First-principles data

Calculations on ZnBe2I4Br2 in I-42d with G0W0@r2SCAN (with r2SCAN's spin-orbit coupling added) yield a minimum vertical band gap from one-shot GW with spin-orbit coupling of 5.46 eV and a computed direct QP gap minus fundamental QP gap (G_0W_0, SOC included) of 0.00 eV. Calculations on russellite BWO with G0W0@r2SCAN (with r2SCAN's spin-orbit coupling added) yield a minimum vertical band gap from one-shot GW with spin-orbit coupling of 3.67 eV and a computed direct QP gap minus fundamental QP gap (G_0W_0, SOC included) of 0.01 eV. With G0W0@r2SCAN (with r2SCAN's spin-orbit coupling added), we obtain for β-NaFeO2-type lithium indium sulfide a minimum vertical band gap from one-shot GW with spin-orbit coupling of 3.88 eV and a computed direct QP gap minus fundamental QP gap (G_0W_0, SOC included) of 0.00 eV. Calculations on GaPSi3 in Cc with G0W0@r2SCAN (with r2SCAN's spin-orbit coupling added) yield a minimum vertical band gap from one-shot GW with spin-orbit coupling of 1.88 eV and a computed direct QP gap minus fundamental QP gap (G_0W_0, SOC included) of 0.53 eV. With G0W0@r2SCAN (with r2SCAN's spin-orbit coupling added), we obtain for CaCs2H6Sn in P4mm a minimum vertical band gap from one-shot GW with spin-orbit coupling of 1.00 eV and a computed direct QP gap minus fundamental QP gap (G_0W_0, SOC included) of 0.00 eV. With G0W0@r2SCAN (with r2SCAN's spin-orbit coupling added), we obtain for ClISn in Pca2_1 a minimum vertical band gap from one-shot GW with spin-orbit coupling of 3.70 eV and a computed direct QP gap minus fundamental QP gap (G_0W_0, SOC included) of 0.03 eV. With G0W0@r2SCAN (with r2SCAN's spin-orbit coupling added), we obtain for HgNa2O2 in I4/mmm a minimum vertical band gap from one-shot GW with spin-orbit coupling of 3.55 eV and a computed direct QP gap minus fundamental QP gap (G_0W_0, SOC included) of 0.14 eV. With G0W0@r2SCAN (with r2SCAN's spin-orbit coupling added), we obtain for Al2HgO4 in Fd-3m a minimum vertical band gap from one-shot GW with spin-orbit coupling of 3.58 eV and a computed direct QP gap minus fundamental QP gap (G_0W_0, SOC included) of 0.00 eV.